Simulation summary

We ran r²SCAN+U on MnNi₃Y₄O₁₂ [P1̄, No. 2] and found that its computed minimum direct energy gap is 0.66 eV. We ran HSE06 hybrid DFT on C₁₂H₁₇NS₂ [P2₁, No. 4] and found that its computed minimum direct energy gap is 3.92 eV and its computed band gap with SOC is 3.92 eV. When FeNa₄SbO₆ [C2, No. 5] is calculated with HSE06 hybrid DFT, the computed minimum direct energy gap is 3.79 eV and the computed band gap with SOC is 3.72 eV. We ran HSE06 hybrid DFT on MoTmBa₂O₆ [I4/mmm, No. 139] (remark: 4f levels left out) and found that its computed minimum direct energy gap is 1.19 eV. When Pt₂PdBr₆ [C2/c, No. 15] is calculated with r²SCAN+rVV10, the computed minimum direct energy gap is 0.92 eV and the computed band gap with SOC is 0.85 eV. We ran HSE06 hybrid DFT on Fr₂HCl [R3̄m, No. 166] and found that its computed minimum direct energy gap is 3.98 eV, its computed band gap with SOC is 3.69 eV and its computed minimum direct band gap with spin-orbit coupling is 3.95 eV. When Li₅CuP₂O₈ [Pm, No. 6] is calculated with r2SCAN meta-GGA, the computed minimum direct energy gap is 2.81 eV. We ran HSE06 hybrid DFT on LaCuSnS3 [Pnma] and found that its computed minimum direct energy gap is 1.71 eV, its computed band gap with SOC is 1.68 eV and its computed minimum direct band gap with spin-orbit coupling is 1.68 eV.